Simulation summary

rutile TiO2 with 1 Ti replaced by In and 1 by Ta in a supercell of 16 formula units, minimum-energy configuration among those examined, no residual stress, sp. gr. Cm, rutile parent-cell axes (a ≤ b) | LDA (remark: the same calculation in PBEsol on the r2SCAN+rVV10 structure missed its lab check; the rutile cell can't hold a distortion that may lower it) | optical dielectric constant along the a axis 7.03 | high-frequency dielectric constant along b 7.03 | high-frequency dielectric constant along c 8.32
a (001) superlattice of perovskite SrTiO3 and CaTiO3, 3 and 1 cation planes in turn, stress-free, space group Pmc21, pseudocubic axes a ≤ b | PBEsol on r2SCAN+rVV10 geometries (remark: this method missed its lab check) | optical dielectric constant along the a axis 6.12 | high-frequency dielectric constant along b 6.12 | high-frequency dielectric constant along c 6.22
rutile TiO2 with 1 In for Ti and 1 interstitial H in 16 formula units, lowest arrangement found, stress-free, space group P1, the ideal rutile cell's axes a ≤ b | LDA (remark: the same calculation in PBEsol on the r2SCAN+rVV10 structure missed its lab check; the rutile cell can't hold a distortion that may lower it) | optical dielectric constant along the a axis 6.95 | high-frequency dielectric constant along b 7.01 | high-frequency dielectric constant along c 8.20
perovskite BaTiO3 with 2 substitutional In_Ti and 1 V_O in 8 formula units, lowest-energy configuration found, zero stress, space group P1, pseudocubic axes with a ≤ b ≤ c | PBEsol (remark: the same calculation in PBEsol on the r2SCAN+rVV10 structure missed its lab check) | optical dielectric constant along the a axis 5.34 | high-frequency dielectric constant along b 5.35 | high-frequency dielectric constant along c 5.18
(110) MgO/ZnO superlattice in the rock-salt structure, 2 and 1 cation planes in turn, stress-free, space group Immm, pseudocubic axes a ≤ b | LDA (remark: the same calculation in PBEsol on the r2SCAN+rVV10 structure missed its lab check) | optical dielectric constant along the a axis 3.65 | high-frequency dielectric constant along b 3.65 | high-frequency dielectric constant along c 3.78
RP-phase Ca4Zr3O10, (001) film at +2% biaxial strain, space group Pc, the ideal Ruddlesden-Popper cell's axes a ≤ b | LDA (remark: the same calculation in PBEsol on the r2SCAN+rVV10 structure missed its lab check; the Ruddlesden-Popper cell can't hold tilts that may lower it) | optical dielectric constant along the a axis 4.46 | high-frequency dielectric constant along b 4.46 | high-frequency dielectric constant along c 4.34
Ruddlesden-Popper Sr4Ti3O10 with 2 Hf for Ti in 2 formula units, lowest arrangement found, stress-free, space group P21/c, the ideal Ruddlesden-Popper cell's axes a ≤ b | PBEsol on r2SCAN+rVV10 geometries (remark: this method missed its lab check; the Ruddlesden-Popper cell can't hold tilts that may lower it; its symmetry isn't settled) | optical dielectric constant along the a axis 5.19 | high-frequency dielectric constant along b 5.19 | high-frequency dielectric constant along c 5.06
8-formula-unit BaTiO3 perovskite supercell with 1 La substituted for Ba and 1 N for O, stress-free monoclinic Cm phase, most stable ordering found, pseudocubic frame with a ≤ b ≤ c | LDA (remark: the same calculation in PBEsol on the r2SCAN+rVV10 structure missed its lab check) | optical dielectric constant along the a axis 6.55 | high-frequency dielectric constant along b 6.55 | high-frequency dielectric constant along c 6.76